Calculated properties

crystal  space group  method  atomic volume [Å³ per atom]
Cd3S2Se  R3m  Stillinger-Weber (force field)  25.8